Simulation summary

Within DFT-r2SCAN, Ba3Pd2PtMn3Ga3 (space group Cm) is found to have a mean bond length at the Pd site for 6-fold coordination of 2.644 Å and a mean bond length at the Pt site for 6-fold coordination of 2.638 Å.

Ni2Pd2PtZr (space group No. 44) was studied in DFT-r2SCAN, where its mean bond length at the Pd site for 6-fold coordination equals 2.509 Å.

PdPt4Yb (space group No. 65) was studied in DFT-r2SCAN, where its mean bond length at the Pd site for 6-fold coordination equals 2.663 Å.

Within DFT-r2SCAN, InNi6PdSbSn3 (space group No. 25) is found to have a mean bond length at the Pd site for 6-fold coordination of 2.627 Å.